Computed values

With PET-OMat-S (machine-learned potential), we obtain for SnPbMg2Se2Te2 in P3m1 (2 + 2 superlattice) a formation energy per atom of -0.67 eV atom⁻¹. Calculations on the barium strontium antimonide BaSrSb₄ in P-1, triclinic (2/2 SL) with PBEsol yield a formation energy per atom of -0.72 eV atom⁻¹.